| formula | symmetry | functional | remark | result |
|---|---|---|---|---|
| Cu2RuO5 | P2/m | DFT-r2SCAN | - | V/N 10.1 Å³/atom |
| Fe-Co-In compound Fe$_{2}$Co$_{3}$In | P$\bar{3}$m1 | DFT-r2SCAN | - | largest atom-resolved magnetic moment 3.03 Bohr magnetons; μ_0M_s 1.57 T; magnitude of the spin polarisation of the Fermi-level density of states 8 %; energy advantage of parallel spin alignment over the best alternative arrangement 86 meV per magnetic atom |
| SnReCl$_{6}$ (tin rhenium chloride) | P$\bar{3}$1c | r2SCAN+rVV10 | - | heat of formation -1.01 eV per atom |
| 2H-BaMnO$_{3}$ | P6$_{3}$/mmc | DFT-r2SCAN | not an altermagnet | spin polarisation of the current along its most favourable direction 0.00 %; max. AM spin splitting 0.00 eV; mean altermagnetic spin-splitting energy ⟨ΔE⟩ 0.000 eV |
| KTl$_{2}$Fe$_{3}$O$_{6}$ (potassium thallium iron oxide) | P2$_{1}$ | r2SCAN+rVV10 | - | B$_{0}$ 38 GPa |
| B$_{6}$P | Pmna | DFT-r2SCAN | - | net magnetization 0.00 μB/atom |
| Co$_{2}$TeBr$_{2}$ | I$\bar{4}$m2 | r2SCAN+rVV10 | - | ρ 4.96 g/cm3; energy relative to competing phases 133 meV per atom; cohesive energy 3.39 eV per atom |
| monoclinic GaCoSb₂ | Pm | r2SCAN+rVV10 | the magnetic order is undecided | largest atom-resolved magnetic moment 1.00 Bohr magnetons; μ_0M_s 0.00 T; magnitude of the spin polarisation of the Fermi-level density of states 0.00 %; energy advantage of parallel spin alignment over the best alternative arrangement -1 meV per magnetic atom |